Simulation summary

[r2SCAN+rVV10] hydroxylated α-cristobalite SiO2(101) (single silanols, 4.9 OH/nm²), band of the torsion of OH bonded to Si (mixed with the Si-O stretch of OH bonded to Hf and Si; bend of OH bonded to Hf; one mode per cell) at the reacting site after the step O-HfCl3* + H2O → O-HfCl2(OH)* + HCl (earlier: HfCl4 binds at O-H and loses Cl as HCl), cell area 1.6 nm² (remark: the product may have lower forms): fraction of the band's vibrational character from the assigned motion = 31 %